Simulation summary

When strontium zinc oxide (Sr4ZnO5) (I4/mmm, no. 139) is calculated with PBEsol (remark: doubtful), the hole effective mass mh* harmonically averaged over directions is 1.819 m0.
We ran BEEF-vdW on AuPS2 (Pm, no. 6) (remark: doubtful) and found that its hole effective mass mh* harmonically averaged over directions is 0.955 m0.
We ran r²SCAN on Ba2MgS2I2 (I4/mmm, no. 139) and found that its hole effective mass mh* harmonically averaged over directions is 0.878 m0.
When sodium magnesium iodide (Na2MgI4) (I4/mmm, no. 139) is calculated with r²SCAN (remark: doubtful: two programs disagree under PBEsol), the hole effective mass mh* harmonically averaged over directions is 1.016 m0.